We ran r²SCAN on Zr5Fe2 in #15 and found that its mean sphere-integrated spin moment per Fe atom is 0.93 μB.